Calculated properties

formula  case  functional  remark  closest Mo···N contact, Mo of the molecule to N of the surface [Å]  closest O···Ta contact, O of the molecule to Ta of the surface [Å]  z-position of the precursor Mo relative to the top heavy atom of the undisturbed layer [Å]  net Bader charge of the adsorbed molecule [e]
uncovered cubic TaN(100) in a distorted form  MoO2Cl2 adsorbed on a full inhibitor layer of bis(dimethylamino)dimethylsilane (bound by SiMe2(NMe2)2 → SiC4H12N* + C2H6N*; 1.3 per nm²), less one molecule per cell,, 1.54 nm² cell  r2SCAN+rVV10  the ideal slab's distortion is peculiar to this cell  2.06  1.83  -1.7  -2.16